Computed values

With r²SCAN, we obtain for low-density amorphous InGaZnO4 (5.24 g/cm³) with an O vacancy (Fermi energy at EC, chemical potential set by ½O2) (remark: a learned potential made the glass; not checked against measurements) a standard deviation across samples of the minimum formation energy over all sites, charge +2 of 0.20 eV.

Calculations on an O vacancy in amorphous Ga-Zn oxide (Ga:Zn = 1:5) (Fermi level at the conduction band minimum, against ½O2) with HSE (remark: a learned potential made the glass; not checked against measurements) yield a standard deviation across samples of the minimum formation energy over all sites, charge +2 of 0.33 eV.